Formula; Case; Method; Remark; Ru 3d5/2 core-level binding energy relative to E_F (calibrated against one experimental peak) [eV]; Ru 3d5/2 binding energy shift relative to the substrate peak [eV]
Ru(0001) with one hcp-bound O atom per four top-layer Ru atoms (2×2 periodicity); "surface Ru atom (bonded to 9 Ru, and to C of the adsorbate; 1.1 Å below the adsorbate-free surface's top heavy atom) beside the adsorbed product of the step Ru(dmbd)(CO)3 → Ru(dmbd)(CO)2* + CO* (dmbd = 2,3-dimethylbutadiene), adsorbate coverage of 0.99 per nm²"; PBEsol ΔSCF on r2SCAN+rVV10 geometries; "its lab check passed, but had no case like this; the product may have lower forms"; 279.80; -0.19